When the (10-10) surface of PbZnSSe [P63mc] (10.2 Å film) is calculated with PBE, the IP is 5.28 eV.